Calculated properties

Task: estimate the r2SCAN meta-GGA result for Mn<sub>3</sub>FeNi<sub>2</sub> (space group P4/mmm) (+3% biaxial strain in the (110) plane, other dimensions held).
Answer: mean distance to the nearest neighbour 2.523 Å, shortest distance from Ni to its first shell of neighbours 2.504 Å and longest distance from Ni to its first shell of neighbours 3.057 Å

Q: What does r2SCAN meta-GGA give for LuScAs<sub>2</sub>O<sub>8</sub> (space group I-4m2) (+1.5% shear strain between [001] and [100])?
A: The mean distance to the nearest neighbour is 1.770 Å.

Q: What does r2SCAN meta-GGA give for Ba<sub>3</sub>MgO (space group Pm-3m) (+2% biaxial strain in the (001) plane, other dimensions held)?
A: The mean distance to the nearest neighbour is 3.059 Å, the shortest distance from Ba to its first shell of neighbours is 2.797 Å and the longest distance from Ba to its first shell of neighbours is 2.853 Å.

Task: estimate the r2SCAN meta-GGA result for SrB<sub>2</sub>Se<sub>4</sub> (space group Cccm) (on the lattice of SrB2S4).
Answer: mean distance to the nearest neighbour 2.171 Å and mean distance from the Se site to its 2 nearest neighbours 2.038 Å

Task: estimate the HSE06 hybrid DFT result for chalcopyrite CdSnP<sub>2</sub> (+1.5% shear strain between [110] and [001]).
Answer: mean distance to the nearest neighbour 2.530 Å, shortest distance from Sn to its first shell of neighbours 2.513 Å and longest distance from Sn to its first shell of neighbours 2.524 Å

Q: What does HSE06 hybrid DFT give for NiZrO<sub>3</sub> (space group R-3) (+1.5% biaxial strain in the (10-10) plane, other dimensions held)?
A: The mean distance to the nearest neighbour is 2.050 Å, the shortest distance from O to its first shell of neighbours is 2.027 Å and the longest distance from O to its first shell of neighbours is 2.212 Å.

Task: estimate the DFT (PBEsol) result for Er<sub>2</sub>Ni<sub>2</sub>Sn (space group Immm) (on the lattice of Y2Ni2Sn).
Answer: mean distance to the nearest neighbour 2.643 Å and mean distance from the Er site to its 15 nearest neighbours 3.211 Å

Task: estimate the r2SCAN meta-GGA result for AlB2-type VB<sub>2</sub> (space group P6/mmm) (+1.5% shear strain between [0001] and [1-100]).
Answer: mean distance to the nearest neighbour 1.906 Å, shortest distance from V to its first shell of neighbours 2.272 Å and longest distance from V to its first shell of neighbours 2.307 Å

Task: estimate the r2SCAN meta-GGA result for Ru<sub>2</sub>Co<sub>2</sub>Ni (space group P2/m) (-3% biaxial strain in the (001) plane, other dimensions held).
Answer: mean distance to the nearest neighbour 2.465 Å, shortest distance from Co to its first shell of neighbours 2.411 Å and longest distance from Co to its first shell of neighbours 2.605 Å

Q: What does r2SCAN meta-GGA give for Nb<sub>7</sub>Ir (space group I4/mmm) (on the lattice of V7Ir)?
A: The mean distance to the nearest neighbour is 2.576 Å and the mean distance from the Nb site to its 8 nearest neighbours is 2.579 Å.

Q: What does r2SCAN meta-GGA give for cubic NbC (+3.6% shear strain between [110] and [001])?
A: The mean distance to the nearest neighbour is 2.241 Å, the shortest distance from C to its first shell of neighbours is 2.241 Å and the longest distance from C to its first shell of neighbours is 2.241 Å.

Q: What does r2SCAN meta-GGA give for W<sub>2</sub>Si (space group P-3m1) (on the lattice of W2Al)?
A: The mean distance to the nearest neighbour is 2.714 Å and the mean distance from the Si site to its 14 nearest neighbours is 2.902 Å.

Q: What does r2SCAN meta-GGA give for CdNi<sub>2</sub>Ga (space group P4/mmm) (on the lattice of MgNi2Ga)?
A: The mean distance to the nearest neighbour is 2.500 Å and the mean distance from the Cd site to its 14 nearest neighbours is 2.796 Å.

Task: estimate the r2SCAN meta-GGA result for SnGe<sub>7</sub>C<sub>4</sub> (space group P3m1) (+1% uniaxial strain along [11-20], other dimensions held).
Answer: mean distance to the nearest neighbour 2.091 Å, shortest distance from Ge to its first shell of neighbours 1.973 Å and longest distance from Ge to its first shell of neighbours 2.450 Å

Q: What does r2SCAN meta-GGA give for Mg3CdO4 (space group P4/nmm) (on the lattice of Mg3ZnO4)?
A: The mean distance to the nearest neighbour is 2.020 Å and the mean distance from the Cd site to its 6 nearest neighbours is 2.158 Å.

Q: What does r2SCAN meta-GGA give for Sn4GeTe5 (space group I4) (+3.38% shear strain between [100] and [001])?
A: The mean distance to the nearest neighbour is 2.958 Å, the shortest distance from Ge to its first shell of neighbours is 2.793 Å and the longest distance from Ge to its first shell of neighbours is 3.301 Å.